Computed values

[r2SCAN] SnRh6Cr (space group No. 123), C_i⁰, 32-atom supercell, referenced to the pure elements: formation energy = 0.14 eV
[r2SCAN] FeNi4 (space group R-3m), Au substituting for Ni (next to 3 Fe and 9 Ni), 1 in 28: density of states within about 0.4 eV of the Fermi level = 1.000 states/eV per atom, spin polarisation near the Fermi level = -71.99 %, net spin moment of the cell = 39.42 μB, largest spin moment on one atom = 2.916 μB